Calculated properties

Si(100)-2×1 saturated with coadsorbed OH and H (one pair per dimer, all OH on one side of the row), reaction O-H* + AlMe3 → O-AlMe2* + CH4 (first ligand exchange), calculated in a cell of 1.18 square nanometers
functional: transition-state theory on HSE06-D3(BJ)//r²SCAN+rVV10 with a CCSD(T) cluster correction
remark: r2SCAN+rVV10 missed its lab check on barriers
log10 of the reaction rate per free site (s⁻¹) from the gas phase at 1 Torr and 400 °C: 4.5
log10 of the rate constant (s⁻¹) for reaction from the adsorbed state at 100 °C: 4.4
log10 of the rate constant (s⁻¹) for reaction from the adsorbed state at 200 °C: 6.5
log10 of the rate constant (s⁻¹) for reaction from the adsorbed state at 300 °C: 7.9
log10 of the rate constant (s⁻¹) for reaction from the adsorbed state at 400 °C: 8.8

α-cristobalite SiO2(101) with 4.9 single silanols per nm², reaction O-MoCl4* + MeOH → O-MoCl3(OMe)* + HCl (co-reactant's ligand exchange; following O-H* + MoCl5 → O-MoCl4* + HCl; the grafted Mo is bonded to one O of the surface), 1.63 nm² cell
functional: transition-state theory on HSE06-D3(BJ)//r²SCAN+rVV10 with a ωB97M-V cluster correction
remark: r2SCAN+rVV10 missed its lab check on barriers; the products lie above the transition state; the saddle may be that of another motion
log10 of the reaction rate per free site in s⁻¹ from the gas at 1 Torr and 200 °C: 2.9
log10 of the reaction rate per free site in s⁻¹ from the gas at 1 Torr and 300 °C: 2.4
log10 of the reaction rate per free site in s⁻¹ from the gas at 1 Torr and 400 °C: 2.1
log10 of the rate constant in s⁻¹ from the adsorbed state at 100 °C: 2.3
log10 of the rate constant in s⁻¹ from the adsorbed state at 200 °C: 4.5
log10 of the rate constant in s⁻¹ from the adsorbed state at 300 °C: 5.8

(100)-oriented Si₀.₅Ge₀.₅ with a 2×1 surface whose dimer atoms each carry one H, etch step (*GeH)(*Si)2SiF + HF(g) → (*GeH)(*Si)SiF2 + *SiH (HF breaking the Si-Si back bond), Si site with initial bond lengths Si–F 1.62 Å, Si–Si 2.35 and 2.36 Å, Si–Ge 2.46 Å, cleavage of the 2.36 Å bond, 1.22 nm² surface cell
functional: transition-state theory on rev-vdW-DF2//r²SCAN+rVV10
remark: r2SCAN+rVV10 missed its lab check on barriers; one random arrangement of the alloy
log10 of the reaction rate per free site in s⁻¹ from the gas phase at 1 Torr and 25 °C: -14.2
log10 of the reaction rate per free site in s⁻¹ from the gas phase at 1 Torr and 250 °C: -6.8
log10 of the reaction rate per free site in s⁻¹ from the gas phase at 1 Torr and 600 °C: -2.7
log10 of the rate constant in s⁻¹ for reaction from the adsorbed state at 25 °C: -9.9
log10 of the rate constant in s⁻¹ for reaction from the adsorbed state at 250 °C: -0.3
log10 of the rate constant in s⁻¹ for reaction from the adsorbed state at 600 °C: 4.8

Ge(001)-(2×1):H surface, apart from the reacting sites, reaction SnH4(g) → SnH3* + H* (dissociative adsorption) at the two atoms of one dimer (bare Ge and bare Ge), cell cross-section 2.56 nm² parallel to the surface
functional: transition-state theory on RPBE//r²SCAN+rVV10
remark: r2SCAN+rVV10 missed its lab check on barriers
log10 of the reaction rate per free site in s⁻¹ from the gas at 1 Torr and 300 °C: 0.0
log10 of the reaction rate per free site in s⁻¹ from the gas at 1 Torr and 400 °C: 0.4
log10 of the reaction rate per free site in s⁻¹ from the gas at 1 Torr and 500 °C: 0.7